hybrid DFT (HSE06) gives NaLi2Bi (Fm-3m) a computed band gap of 0.85 eV.
DFT (r2SCAN) predicts that La4Ir6O19 (I23) has a share of the positive part of the expansion at 300 K that modes with a negative Grüneisen parameter cancel, by r2SCAN of 0.00 %, a mean linear thermal expansion at 300 K in the full quasi-harmonic approximation by r2SCAN of 8.2 10⁻⁶/K and an estimated high-temperature thermal pressure coefficient by r2SCAN of 3.97 MPa/K.
r2SCAN+rVV10 gives HfTe (P4/nmm) a formation energy of -0.80 eV per atom.
DFT (r2SCAN) predicts that a (010)-oriented GeSeS surface (C2) has a surface energy of 0.19 J/m².
BSE on r2SCAN gives NF3 (R3m) a linear dichroism of the F K edge of 2.95 Mb and a depth of the F K edge's first peak under the conduction band by the Bethe-Salpeter equation of 8.6 eV.
r2SCAN+rVV10 predicts that LuBiCl6 (R-3) has a computed band gap of 4.00 eV.
DFT (r2SCAN) predicts that Ti16Co13 (I-43m) has a formation energy of -0.15 eV per atom.
DFT (r2SCAN) predicts that the (201) surface of Mn2NiBe (P4/nmm) has a surface energy of 2.14 J/m².
DFT (r2SCAN) predicts that Sr2CaHf2Ta2O12 (P1) has a net magnetic moment of 0.00 μB per atom.
hybrid DFT (HSE06) predicts that Mg3TeO6 (R-3) has a computed band gap of 5.10 eV.
DFT (r2SCAN) gives Nd3MoCr2B12 (C2/m) a formation energy of -0.56 eV per atom.
a learned potential, on a structure that the potential relaxed and DFT didn't predicts that Y4Ta16Bi4Sb5O4 (Cmmm) has a volume by a learned potential, on a structure that it relaxed and DFT didn't of 19.50 Å³ per atom, a formation energy by a learned potential, on a structure that it relaxed and DFT didn't of -0.870 eV per atom and an energy above rivals by a learned potential, on a structure that it relaxed and DFT didn't of 163 meV per atom.
Experimentally, SrMoO3 (Pm-3m) has a shear modulus of 70 GPa (cubic perovskite). DFT-LDA gives strontium molybdenum trioxide (SrMoO3) (Pm-3m) a shear modulus of 90 GPa and a Young's modulus of 238 GPa.
DFT (r2SCAN) gives a (010)-oriented ordered AgIn0.5Ga0.5TeSe surface (Pc) an ionization potential of 5.60 eV.
r2SCAN+rVV10 gives a (001)-oriented RbAgCdTe2 surface (I-4m2) a surface energy of 0.31 J/m².
Measurements on NaNbO3 (Pbcm) find a density of 4.55 g/cm³ (orthorhombic). DFT (r2SCAN) predicts that P-phase sodium metaniobate has a density of 4.59 g/cm³, an energy above competing phases of -50 meV/atom and a cohesive energy of 5.95 eV/atom.
DFT (r2SCAN) predicts that Li5Pt2Ge4 (P-3m1) has a density of 7.05 g/cm³, an energy above competing phases of 74 meV/atom, a cohesive energy of 3.62 eV/atom and a states at Fermi level of 0.21 per eV per atom.
DFT (r2SCAN) gives Li3MgGeP3 (C222_1) a shear modulus of 38 GPa and a Young's modulus of 93 GPa.
Experimentally, NaSbSe2 (Fm-3m) has a band gap of 1.3 eV (298 K, approximate). G0W0 with spin-orbit coupling gives NaSbSe2 (R-3m) a computed band gap of 1.19 eV.
DFT (r2SCAN) gives Mg5Ga6O14 (P-1) a bulk modulus of 178 GPa.
Meep, on r2SCAN+rVV10 with the gap of HSE06 predicts that LiInAlGeSb (R3m) has a wire-grid extinction ratio at 365 nm of 52.5 dB and a wire-grid transmittance at 365 nm of 55 %.
r2SCAN0 predicts that Ba2MgF6 (P-3m1) has a computed least direct gap of 11.17 eV, a density of 5.41 g/cm³ and an energy above competing phases of 8 meV/atom.
r2SCAN+rVV10 gives CuPtCl4 (Pbam) a density of 4.88 g/cm³, an energy above competing phases of 64 meV/atom and a cohesive energy of 3.23 eV/atom.
r2SCAN with the gap of HSE06, with independent particles predicts that Ba3Pb3Ti5GeO18 (Cm) has a highest principal refractive index at 532 nm of 2.35.